Simulation summary

NpMn2Si2 (space group I4/mmm) was studied in DFT-r2SCAN, where its mean atomic volume equals 17.0 Å3/atom.

Within DFT-r2SCAN, Mn3Fe3Ga2(010) (space group Pmmm) (MnFeGa2-terminated, with Mn2Fe2 beneath) is found to have a workfunction of 4.21 eV.

Fe(SCN)2 (space group C2/m) was studied in DFT-HSE06, where its computed single-layer band gap equals 3.02 eV.

Within DFT-r2SCAN, the (11-20) surface of KAsF6 (space group R-3) (ending in F over F and F, from the bulk band edges) is found to have a CBM depth below vacuum of 3.65 eV.

Within DFT-r2SCAN, a defect pair of a Ge substitutional on Ga and a N substitutional on O (GeGa–NO) in β-Ga2O3 (space group C2/m) (remark: the host may rearrange around Ge_Ga–N_O(+3)) is found to have a charge-state transition level (2+/3+) referenced to the VBM of -0.17 eV.

BaSrTeSe(10-11) (space group R3m) (terminated by a half layer of Te, with Sr beneath, from the bulk band edges) was studied in DFT-HSE06, where its VBM depth below vacuum equals 5.62 eV.

A Zn-on-Ge antisite defect (ZnGe) in stannite Cu2ZnGeS4 (space group I-42m) (growth conditions giving the lowest defect formation energy) was studied in r²SCAN with HSE06 band edges (remark: further charges may be stable), where its defect formation energy at the valence band maximum (q = -1) equals 1.91 eV and its defect formation energy at the valence band maximum (q = -2) equals 2.97 eV.

A defect pair of an O vacancy and the H interstitial (V_O–H_i) in alpha-Al2O3 (space group R-3c) was studied in DFT-HSE06 (remark: the atom fills the vacancy), where its M_tot (q = +1) equals 0 Bohr magnetons.

N vacancy in Ca2NF (space group Fd-3m) was studied in r²SCAN with HSE06 band edges, where its charge-state transition level (2+/3+) referenced to the VBM equals 0.16 eV, its charge-state transition level (2+/3+) under the CBM equals 2.84 eV, its charge-state transition level (+/2+) referenced to the VBM equals 1.41 eV and its charge-state transition level (+/2+) under the CBM equals 1.59 eV.

The (110) surface of YCu4Au (space group F-43m) (ending in YCu2Au over 2 Cu) was studied in DFT-r2SCAN, where its workfunction equals 3.39 eV.

YScGeO5(100) (space group C2/c) (O-terminated, with O and YScGeO beneath) was studied in DFT-r2SCAN, where its occupied surface-state energy relative to the VBM equals 0.14 eV and its direction-averaged surface stress (tensile positive) equals 2.0 N/m.

Within DFT-HSE06, a defect pair of a B substitutional on Si and a B substitutional on Si (BSi–BSi) in 4H-SiC is found to have a M_tot (q = 0) of 0 Bohr magnetons, a M_tot (q = -1) of 1 Bohr magnetons and a M_tot (q = -2) of 0 Bohr magnetons.

Within DFT-r2SCAN, the (110) surface of SiB3 (space group Imma) (ending in B over 2 B) is found to have a surface energy σ of 2.08 J/m2.

A Tb vacancy (VTb) in TbBi2O4Br (space group P4/mmm) was studied in DD-RSH-CAM (remark: further charges may be stable; 4f levels left out), where its charge-state transition level (3-/0) referenced to the VBM equals 1.25 eV and its charge-state transition level (3-/0) under the CBM equals 1.59 eV.

The (100) surface of Cr3C2 (space group Cmcm) (ending in Cr3C2 over Cr3C2) was studied in DFT-r2SCAN, where its direction-averaged surface stress (tensile positive) equals 1.5 N/m.

An O vacancy (VO) in Rb2SbB3O8 (space group P21/c) (Wyckoff 4e, fractional coordinates (0.05, 0.65, 0.71), defect formation energy minimized over allowed chemical potentials) was studied in r²SCAN with HSE06 band edges (remark: further charges may be stable), where its defect formation energy at the valence band maximum (q = +2) equals -3.49 eV, its defect formation energy at the valence band maximum (q = +1) equals -1.30 eV and its defect formation energy at the valence band maximum (q = 0) equals 1.10 eV.

InVO4-V(001) (O-terminated, with O beneath, from the bulk band edges) was studied in DFT-r2SCAN, where its VBM depth below vacuum equals 8.50 eV.

A defect pair of a Sn substitutional on Zn and an O vacancy (SnZn–VO) in ZnO was studied in PBE0 (remark: Sn_Zn–v_O(+4) may not be converged), where its charge-state transition level (2+/4+) referenced to the VBM equals 0.39 eV.

Within r²SCAN+rVV10, BPS4(001) (space group I222) (terminated by 2 S, with BP beneath) is found to have a direction-averaged surface stress (tensile positive) of 0.1 N/m.

An O substitutional on As (OAs) in Mg3As2 (space group Ia-3) (24d: 0.27, 0, 0.25) was studied in r²SCAN with HSE06 band edges, where its charge-state transition level (0/+) referenced to the VBM equals 1.59 eV, its charge-state transition level (0/+) under the CBM equals 0.46 eV, its charge-state transition level (-/0) referenced to the VBM equals 1.81 eV and its charge-state transition level (-/0) under the CBM equals 0.24 eV.

The (211) surface of Ti2Pd2InBi (space group I-42d) (ending in Pd over TiBi and Pd, from the bulk band edges) was studied in DFT-r2SCAN, where its VBM depth below vacuum equals 4.41 eV.

The As self-interstitial (As_i) in chalcopyrite BeSnAs2 was studied in r²SCAN with HSE06 band edges, where its charge-state transition level (+/2+) referenced to the VBM equals 0.02 eV, its charge-state transition level (+/2+) under the CBM equals 1.31 eV, its charge-state transition level (0/+) referenced to the VBM equals 0.25 eV, its charge-state transition level (0/+) under the CBM equals 1.08 eV, its charge-state transition level (-/0) referenced to the VBM equals 0.68 eV and its charge-state transition level (-/0) under the CBM equals 0.66 eV.

The (001) facet of ferropseudobrookite (FeTi2O5) (O-terminated, with Ti beneath and, on the other side, FeO-terminated, with O beneath) was studied in r²SCAN+U, where its mean specific surface energy equals 0.88 J/m2, its offset of the empty surface band minimum below the bulk CBM equals 0.22 eV and its half the trace of the mean surface stress tensor (tensile positive) equals 0.2 N/m.

PdSO4(11-1) (space group C2/c) (O-terminated, with SO beneath) was studied in DFT-r2SCAN, where its offset of the empty surface band minimum below the bulk CBM equals 0.11 eV and its direction-averaged surface stress (tensile positive) equals -0.4 N/m.